Calculated properties

Formula & Space group & Case & Theory & Result \\
\hline
monoclinic ordered Sb2Te1.5Se1.5(100) slab & Cm & - & r2SCAN+rVV10 & E_surf 0.16 J/m^2 \\
Co2ScO2(BO3) & Pbam & (201) surface & r2SCAN & E_surf 0.98 J/m^2 \\
monoclinic CuNbO3 & C2/m & nitrogen dopant on an oxygen site (N_O) & r2SCAN, against HSE06's band edges & min(E_T − E_V, E_C − E_T) for the deepest defect level 0.42 eV; acceptor charge transition level referenced to the VBM 0.42 eV \\
Ti3BO & P21/c & - & r2SCAN & bulk modulus K 203 GPa \\